r²SCAN+rVV10 predicts that TlIn2GaSe4 (I222) has a formation enthalpy of -0.62 eV/atom.

DFT-PBEsol gives Y2NbRu2Os (P4/mmm) a formation enthalpy of -0.21 eV/atom.

r²SCAN+rVV10 gives barium hexaselenohypodiphosphate (P21/c) a formation enthalpy of -1.22 eV/atom.

DFT-r2SCAN gives Li12ScF15 (C2/m) a formation enthalpy of -3.31 eV/atom.

DFT-r2SCAN predicts that Mg4Al4Si3 (Immm) has a formation enthalpy of 0.12 eV/atom.

DFT-HSE06 predicts that PbTaF7 (P21/m) has a formation enthalpy of -3.10 eV/atom.

DFT-PBEsol gives LiAl7 (P4/mmm) a formation enthalpy of -0.03 eV/atom.

DFT-r2SCAN gives NeIr4P12 (Im-3) a formation enthalpy of -0.69 eV/atom.

DFT-r2SCAN predicts that NaLi2Cu2P2 (P63mc) has a formation enthalpy of -0.51 eV/atom.

DFT-r2SCAN gives CsCdIn6 (R-3m) a formation enthalpy of -0.12 eV/atom.

DFT-r2SCAN gives NaLiHg2 (P4/mmm) a formation enthalpy of -0.31 eV/atom.

DFT-r2SCAN predicts that LiAu5 (P-62m) has a formation enthalpy of -0.22 eV/atom.